{"formula": "gas-phase reaction GeH3(nPr) → GeH2 + C3H8", "xc": "transition-state theory on CCSD(T)//PBE0-D3(BJ)", "remark": "not checked against measurements", "common logarithm of the unimolecular rate coefficient in the high-pressure limit (s⁻¹), 200 °C": -13.0, "common logarithm of the unimolecular rate coefficient in the high-pressure limit (s⁻¹), 300 °C": -8.3, "common logarithm of the unimolecular rate coefficient in the high-pressure limit (s⁻¹), 400 °C": -5.1}
{"formula": "gas-phase reaction GaMe2(nPr) → GaHMe2 + propene", "xc": "transition-state theory on ωB97M(2)//PBE0-D3(BJ)", "remark": "not checked against measurements", "common logarithm of the unimolecular rate coefficient in the high-pressure limit (s⁻¹), 200 °C": -3.2, "common logarithm of the unimolecular rate coefficient in the high-pressure limit (s⁻¹), 300 °C": -0.4, "common logarithm of the unimolecular rate coefficient in the high-pressure limit (s⁻¹), 400 °C": 1.6}